First-principles data

We ran PBEsol on trigonal Al2Nd2SiGe3 (P3m1) and found that its V/N is 21.0 Å³ per atom.
When orthorhombic Ni6PtPdCo2Fe6 (Fmm2) is calculated with r2SCAN, the V/N is 11.7 Å³ per atom.
We ran PBEsol on monoclinic Sn6SSe5 (C2/m) and found that its V/N is 25.9 Å³ per atom.
When monoclinic ZnBeS2 (Cm) is calculated with HSE06, the V/N is 16.9 Å³ per atom.
We ran SevenNet-l3i5 (machine-learned potential) on orthorhombic IrZrAs (Imm2) and found that its V/N is 17.8 Å³ per atom.
When monoclinic Pd6Pt2Nb (C2/m) is calculated with r2SCAN+D3(BJ), the V/N is 14.9 Å³ per atom.
We ran HSE06+D3 on triclinic TiZrSe6 (P-1) and found that its V/N is 22.9 Å³ per atom.
When CoCrAs2 (Pmn21) is calculated with r2SCAN, the V/N is 15.1 Å³ per atom.
We ran PET-OMat-S (machine-learned potential) on orthorhombic In2Ga2NiLu3Ge (Amm2) and found that its V/N is 20.1 Å³ per atom.
When orthorhombic V2CO (Cmcm) is calculated with SevenNet-l3i5 (machine-learned potential), the V/N is 9.9 Å³ per atom.
We ran SevenNet-0 (machine-learned potential) on monoclinic Bi2OS2 (C2/m) and found that its V/N is 25.2 Å³ per atom.
When rhombohedral Bi2BaLi4 (R-3m) is calculated with r2SCAN+D3(BJ), the V/N is 25.4 Å³ per atom.